Computed values

compound, symmetry, theory, bulk modulus [GPa]
CaPdZnGe, #160, GGA-PBEsol, 66